Ca2 In6 Sn1 [No. 164] by r2SCAN meta-GGA => 450 nm reflectance 70 %, 550 nm reflectance 67 %, 633 nm reflectance 70 %, 650 nm reflectance 71 %
Sr4Ag3In [Pmm2] by r2SCAN meta-GGA => 450 nm reflectance 49 %, 550 nm reflectance 62 %, 633 nm reflectance 63 %, 650 nm reflectance 64 %
Al1 La1 Si1 [No. 109] by r2SCAN meta-GGA => 450 nm reflectance 44 %, 550 nm reflectance 45 %, 633 nm reflectance 51 %, 650 nm reflectance 53 %
Al6 Au2 Ca2 Si3 [No. 107] by r2SCAN meta-GGA => 450 nm reflectance 56 %, 550 nm reflectance 51 %, 633 nm reflectance 50 %, 650 nm reflectance 50 %
Cu3 Ga5 Y2 [No. 72] by r2SCAN meta-GGA => 450 nm reflectance 50 %, 550 nm reflectance 51 %, 633 nm reflectance 48 %, 650 nm reflectance 49 %
Ag1 Sr6 Zn5 [No. 65] by r2SCAN meta-GGA => 450 nm reflectance 53 %, 550 nm reflectance 56 %, 633 nm reflectance 54 %, 650 nm reflectance 55 %
O12 Sr4 Ta3 V1 [No. 229] by r2SCAN+U => 450 nm reflectance 4 %, 550 nm reflectance 10 %, 633 nm reflectance 36 %, 650 nm reflectance 51 %
Al11 Ti5 [No. 99] by r2SCAN meta-GGA => 450 nm reflectance 54 %, 550 nm reflectance 55 %, 633 nm reflectance 55 %, 650 nm reflectance 56 %